Formula  Symmetry  Theory  Seebeck coefficient Sa of the undoped material at 900 K [μV K⁻¹]  Thermoelectric power of the undoped crystal parallel to the c axis at 900 K [μV K⁻¹]
Cd3ZnTe4  I-42m  HSE06 with spin–orbit coupling  -517  -504